Calculated properties

When an isolated sheet of monoclinic HfSTe [P2/m, no. 10] (2 layers) is calculated with PBEsol, the electron work function is 5.1 eV.
We ran BEEF-vdW on Pt_Co (10-fold site) in monoclinic Co2Ni2GeSi3 [Pm, no. 6] (1 in 8) and found that its average DOS within approximately ±0.4 eV of the Fermi level is 0.337 states/eV per atom.
We ran PBEsol on cubic TaMnCo2(110) surface [Fm-3m, no. 225] (6.2 Å film) and found that its net spin moment is 1.1 μB per atom.
When a slab model of the (11-20) surface of SrAu2AgAl2 (about 9 Å thick) is calculated with r2SCAN, the average DOS within approximately ±0.2 eV of the Fermi level is 0.462 states/eV per atom.